DFT results

r²SCAN+SOC predicts that LaAg₂Ga₂ intermetallic (#139) has a density of states N(E) averaged over approximately EF ± 0.2 eV of 0.496 states/eV per atom.
HISS gives ZrSnS₂Te₂ (#156) (uniaxial strain ∥ [11-20]: +1.5%, transverse dimensions constant) a density of states N(E) averaged over approximately EF ± 0.2 eV of 0.135 states/eV per atom.
hybrid DFT (HSE06) gives BaPtAl₃ intermetallic (#107) (same cell size and shape as BaPtSi₃) a density of states N(E) averaged over approximately EF ± 0.2 eV of 0.484 states/eV per atom.
MS2 gives Ag₂CdPbS₂Se₂ (#42) a density of states N(E) averaged over approximately EF ± 0.2 eV of 0.090 states/eV per atom.
DFT (r2SCAN) gives zinc-blende Sn₀.₅Ge₀.₅ (-2.25% isotropic strain within the (110) plane) a density of states N(E) averaged over approximately EF ± 0.2 eV of 0.018 states/eV per atom, a ΔE vs. the undeformed cell of 11.89 meV atom⁻¹ and an average in-plane stress (tensile positive) of -2.888 GPa.
DFT-LDA predicts that Cu2STe (P-4m2) has a density of states N(E) averaged over approximately EF ± 0.2 eV of 0.621 states/eV per atom, an average Fermi velocity of 4.739 10⁵ m/s, a shear modulus (VRH average) of 10.21 GPa, an isotropic Young's modulus in the Voigt–Reuss–Hill (VRH) scheme of 29.52 GPa, an elastic tensor component C11 of 102.3 GPa and an elastic tensor component C12 of 75.94 GPa.
AM05 predicts that Heusler LiAg₂In has a density of states N(E) averaged over approximately EF ± 0.2 eV of 0.272 states/eV per atom and an average Fermi velocity of 12.71 10⁵ m/s.
hybrid DFT (HSE06) predicts that AgCuIn intermetallic (#107) (-4.5% isotropic strain within the (100) plane) has a density of states N(E) averaged over approximately EF ± 0.2 eV of 0.223 states/eV per atom, an average Fermi velocity of 13.43 10⁵ m/s, a ΔE vs. the undeformed cell of 14.96 meV atom⁻¹ and an average in-plane stress (tensile positive) of -2.474 GPa.
DFT (PBEsol) predicts that La₂AsBi (#166) has a density of states N(E) averaged over approximately EF ± 0.2 eV of 0.187 states/eV per atom, an average Fermi velocity of 4.522 10⁵ m/s, a shear modulus (VRH average) of 33.40 GPa, an isotropic Young's modulus in the Voigt–Reuss–Hill (VRH) scheme of 84.78 GPa, an elastic tensor component C11 of 102.0 GPa and an elastic tensor component C12 of 32.96 GPa.
r²SCAN+SOC gives CoNi₅ intermetallic (#123) (uniaxial strain ∥ [110]: +1.6%) a density of states N(E) averaged over approximately EF ± 0.2 eV of 1.107 states/eV per atom, a max. atomic spin moment ms of 1.945 μ_B and a largest single-atom μ_orb (magnitude) of 0.071 μ_B.
DFT (PBEsol) gives the barium gold antimonide Ba₂AuSb (#38) a density of states N(E) averaged over approximately EF ± 0.2 eV of 0.368 states/eV per atom, an average Fermi velocity of 1.972 10⁵ m/s and an energy per atom referenced to the Fm-3m structure of 51.27 meV atom⁻¹.
optB88-vdW gives the hafnium indium nitride Hf₂InN (#194) a density of states N(E) averaged over approximately EF ± 0.2 eV of 0.363 states/eV per atom.